Computed values

| Crystal | Symmetry | System | Functional | Remark | Result |
|---|---|---|---|---|---|
| zinc-blende-type GaN alloyed with Ca and Hf at cation fractions of 8.33% and 8.33%, respectively | - | stress-free, one quasi-random Ga40Ca4Hf4N48 cell | r2SCAN+rVV10 | - | average effective coordination number of Ga 4.0; average bond length of Ga 1.955 Å; average effective coordination number of Hf 4.0; average bond length of Hf 2.039 Å; average effective coordination number of Ca 4.0; average bond length of Ca 2.259 Å |
| layered hexagonal (held flat) AlN with Mg on 16.7% of the cation sites and V on 8.33% of the cation sites | - | stress-free, one quasi-random Al36Mg8V4N48 cell | HSE06 on r2SCAN+rVV10 geometries | this method missed its lab check | calculated energy band gap (counting any defect levels) 0.89 eV |
| Si0.5Ge0.5(100)-(2×1), with one F on each dimer atom | - | etch step F2(g) → F (on a further Ge) + F (on its neighbour Si and the site's own Ge), with the surface's Si-Ge (the named bond) parted (the first reaction of F2 near the Ge-Si back bond of (*Si)2(*SiF)GeF), at a site where one Si atom starts bonded to Si at 2.35, Ge at 2.39, Ge at 2.40, Ge at 2.40 Å, 1.22 nm² cell | RPBE//r2SCAN+rVV10 | r2SCAN+rVV10 missed its lab check on barriers; another bond may react more easily; one random arrangement of the alloy | energy barrier from the adsorbed state 0.09 eV; apparent activation barrier relative to the separated reactants 0.27 eV; reverse activation barrier, E_a,rev 4.43 eV; overall activation barrier (maximum energy increase from any state to a subsequent one) 0.27 eV |
| transition state (TS) of the reaction SiCl3(CH2CH2CH3)(g) + B(OH)(OSiH3)2(g) → SiCl2(CH2CH2CH3)(OB(OSiH3)2)(g) + HCl(g) | - | singlet path; second reactant: a molecular model of boron's hydroxyl; surface modeled: silica | ωB97X-D3(BJ) | - | magnitude of ν_imag 170 cm^-1; Hirshfeld charge of the first reactant fragment -0.16 e |
| I4/mmm Pt2Si(112) with a flat, clean surface | - | 137 Å² surface cell | r2SCAN + Boltzmann transport | this method missed its lab check on pure metals | surface diffuseness 1 − p (0 = fully specular) 0.789; direction-averaged (ρ − ρ_bulk)·d per surface of a thick film 23.66 μΩ cm nm; dρ/d(1/t) per surface in the thick-film limit, J ∥ [11-1] 19.77 μΩ cm nm; dρ/d(1/t) per surface in the thick-film limit, J ∥ [1-10] 27.52 μΩ cm nm; 1 - p, unrelaxed (0 for a specular surface) 0.790; excess resistivity × film thickness per surface, thick-film limit, assuming completely diffuse surface scattering 29.99 μΩ cm nm |
| Nb5Sb4 | I4/m | r2SCAN structure | PBEsol + Boltzmann transport with a constant relaxation time | the same calculation in r2SCAN missed its lab check on Hall coefficients for a constant mean free path | 295 K ordinary Hall coeff. (low field, B along a, − for electrons, + for holes) -2.17 ×10⁻¹⁰ m³/C; low-field ordinary Hall coefficient R_H at 295 K for B ∥ c -11.7 ×10⁻¹⁰ m³/C; directional mean of the ordinary Hall coefficient for ω_cτ ≪ 1 at 295 K (R_H < 0 for electrons) -5.36 ×10⁻¹⁰ m³/C |
| bare Si(100), with buckled dimers (p(2×2)) | - | C atom (in C3H9Si; bonded to 3 H and Si; one of 3 alike) of the adsorbed product of the step SiMe3(NMe2) → SiMe3* + NMe2*, coverage 0.85 per nm² | r2SCAN ΔSCF on r2SCAN+rVV10 geometries | its lab check passed, but had no case like this; the product may have lower forms | E_B(C 1s) (adsorbate-free surface E_vac = 0, calibrated to one experimental line) 289.24 eV |
| amorphous InGaZnO4 (cooled at 3 K/ps) | - | Ga atom (bonded to 4 O; 3.61 Å from the defect) at interstitial H (charge -1; as H on metal; nearest metals Zn at 1.7 Å, In at 1.8 Å, In at 2.8 Å, Ga at 3.3 Å and Zn at 3.5 Å) | LAK on r2SCAN geometries | such values missed their lab check; a learned potential made the glass; usually not the lowest form at this charge | ⁷¹Ga quadrupolar coupling constant C_Q 14.9 MHz |
| 3C-SiC | F-43m | N on C's site next to a vacancy of Si, 3C polytype, charge 0, spin 3/2, about C3v symmetry, nucleus: Si with 4 C at 1.88 to 1.89 Å, 4.6 Å from the atom with the most spin, mean of 3 alike | PBEsol on HSE06 geometries | a state with opposed spins is lower; not HSE06's ground state; the isotropic part lacks core polarization | ²⁹Si isotropic hyperfine coupling constant -1.98 MHz; axial spin-dipolar term b of the ²⁹Si A-tensor (A∥ = a_iso + 2b) -0.51 MHz |
| gaseous Mg(OH)(OtBu) | - | name: (tert-butoxo)(hydroxo)magnesium | ωB97M-V//ωB97X-D3(BJ) | - | energy of the relaxed cation relative to the cation at the neutral geometry -0.46 eV |
| SiO2(101) (α-cristobalite, single SiOH: 4.9 nm⁻²) | - | Ta atom (in C6H21HfN3O4Ta; bonded to 4 O, and to 2 O of the surface) of the adsorbed product of the step Ta-O-H* + Hf(NMe2)4 → Ta-O-Hf(NMe2)3* + HNMe2 (earlier: TaCl5 binds at O-H and loses Cl as HCl, then H2O replaces the grafted group's Cl with OH, releasing HCl (four times)), coverage 0.61 per nm² | HSE06 ΔSCF on r2SCAN+rVV10 geometries | not checked against measurements; the product may have lower forms; less sure, as electrons probably drifted into a level that the hole pulls down; less sure for a transition metal in a compound | Ta 4f7/2 binding energy shift relative to Ta bonded to 5 Cl in gas-phase TaCl5 -1.91 eV |
| SiH3(NiPr2) adsorbed on amorphous Al2O3 with 7.2 F per nm² | - | coverage 0.90 per nm², intact | r2SCAN+rVV10 | one small patch, and a learned potential made the glass; the surface is metastable, as it has a lower form; a bond of the surface opens | E_def(surface) 1.22 eV; deformation energy of the adsorbate 0.62 eV; interaction energy between the deformed adsorbate and the deformed surface -3.11 eV; E_c^nl contribution to E_ads -0.53 eV |
| Ru(0001) slab with a single Ni-for-Ru substitution at 4.2 Å depth | - | - | rev-vdW-DF2 | this method missed its lab check on pure metals | ΔE_subst with ferromagnetic Ni(s) as source and Ru(s) as sink 0.33 eV |
| TiN(111) with a full monolayer of O at the next-layer N lattice sites and 1/3 ML H bonded to O | - | reaction O-H* + Ta(NMe2)5 → O-Ta(NMe2)4* + HNMe2 (Ta(NMe2)5 = pentakis(dimethylamido)tantalum), 0.93 nm² cell, gas at 10 Pa | transition-state theory on rev-vdW-DF2//r2SCAN+rVV10 | this method missed its lab check on sticking probabilities; crowded by its periodic images; from a constrained structure, not a true saddle; with estimated vibrations | common logarithm of the net per-site reaction rate in s⁻¹ at 150 °C, competition from other reactions ignored -13.7; common logarithm of the net per-site reaction rate in s⁻¹ at 250 °C, competition from other reactions ignored -12.2; common logarithm of the net per-site reaction rate in s⁻¹ at 350 °C, competition from other reactions ignored -11.2; common logarithm of the net per-site reaction rate in s⁻¹ at 450 °C, competition from other reactions ignored -10.4 |
| 0°-aligned MoS2 homobilayer with a lateral offset midway between those of AbA BcB and AbA CaC stacking | - | at +4% biaxial strain, sites lettered from the bottom, anions in capitals | optB86b-vdW | not checked against measurements; sensitive to the choice of valence shells | total energy minus that of the AbA BcB stacking sequence 18.04 meV per unit cell; van der Waals gap (distance between facing atomic planes) 3.095 Å |
| imidazole adsorbed on amorphous HfO2 with 6.7 OH per nm² | - | coverage 0.84 per nm², intact | r2SCAN+rVV10 | one small patch, and a learned potential made the glass | min. d(N–Hf), adsorbate N to surface Hf 2.45 Å; shortest H-bond distance r(H···O), adsorbate N-H donor 2.22 Å; largest change in C–N bond distance upon adsorption -0.015 Å |
| the gas-phase reaction Al(CH3CH(CH3)O)(CH3)2 + Si(OH)(OSiH3)3 → Al(CH3CH(CH3)O)(CH3)(OH) + Si(CH3)(OSiH3)3 | - | second reactant: a molecular model of a lone silanol; surface modeled: silica | ωB97M-V//ωB97X-D3(BJ) | - | Eckart tunneling correction factor for the highest transition state at 100 °C 1; Eckart tunneling correction factor for the highest transition state at 200 °C 1; Eckart tunneling correction factor for the highest transition state at 300 °C 1; Eckart tunneling correction factor for the highest transition state at 400 °C 1 |
| atomic Cl adsorbed on bare InP(110) | - | coverage 0.68 per nm² | r2SCAN+rVV10 | - | min. d(Cl–In), adsorbate Cl to surface In 2.38 Å |
| Cu2As | P4/nmm | - | r²SCAN | not checked against measurements | G/A (ballistic) across (001) 0.611 ×10¹⁵ S/m²; G/A (ballistic) across (100) 0.776 ×10¹⁵ S/m²; G/A (ballistic) across (110) 0.772 ×10¹⁵ S/m²; G/A (ballistic) across (101) 0.723 ×10¹⁵ S/m²; G/A (ballistic) across (111) 0.746 ×10¹⁵ S/m²; mean ballistic G/A, averaged over all planes 0.724 ×10¹⁵ S/m² |
| antiparallel bilayer of MoSe2 in AbA CbC stacking | - | sites lettered from the bottom, anions in capitals | RPA@PBEsol on r2SCAN+rVV10 geometries | not checked against measurements; sensitive to the layer spacing, which this method didn't relax | relative stacking energy (AbA BaB set to zero) 20.70 meV per unit cell |
| a C dangling bond (backed by three Si) near the interface of SiO2 on the polar faces of 4H-SiC (model 2) | - | 0.8 Å into the 4H-SiC from interface 2, the C face, (000-1), of 4H-SiC against SiO2, total charge 0, reaction: C• + H2 → C-H + H | RPBE + transition-state theory with a kT/h prefactor | one path at one site in one model; the same calculation in HSE06 missed its lab check | log10(k_forward [s⁻¹]), ZPE included, at 125 °C 8.3; log10(k_forward [s⁻¹]), ZPE included, at 400 °C 10.4; log10(k_rev/s⁻¹) with zero-point energy correction at 125 °C 10.2; log10(k_rev/s⁻¹) with zero-point energy correction at 400 °C 11.6 |
| NO on Mo(110) | - | - | rev-vdW-DF2 | this method missed its lab check on binding energies | harmonic Gibbs free energy of adsorption at 10 Pa and 200 °C -2.60 eV; harmonic Gibbs free energy of adsorption at 10 Pa and 300 °C -2.34 eV; harmonic Gibbs free energy of adsorption at 10 Pa and 400 °C -2.09 eV |
| zb-AlN:Cr with Cr on 33.3% of cation sites | - | stress-free, one quasi-random Al32Cr16N48 cell | r2SCAN+rVV10 | not checked against measurements; an electronic state is unsure | a lattice parameter 4.404 Å |
| P at the Mo(001)/TiN(001) coincidence interface | - | one solute atom per 0.79 nm², matched at 8:9 surface cells, rotated by 45°, TiN strained by -0.7% and -0.7% | PBEsol | the same calculation in r2SCAN missed its lab check; an idealized interface, with no sites tried inside the TiN | Rice-Wang ΔW_sep per solute, solute retained on the cleaved Mo surface (< 0 embrittling) -0.79 eV |